Calculated properties

According to SevenNet-0 (machine-learned potential), rhombohedral GeHfO3 in R3m, #160 has a volume per atom of 14 A^3/atom. At the r²SCAN+rVV10 level, orthorhombic NbNiGe in Pnma, #62 shows a volume per atom of 14 A^3/atom. According to PBEsol, La4NiPdN4 in Cmmm has a volume per atom of 17 A^3/atom. At the PBEsol level, orthorhombic BaHSeI in Cmc2_1, #36 shows a volume per atom of 34 A^3/atom.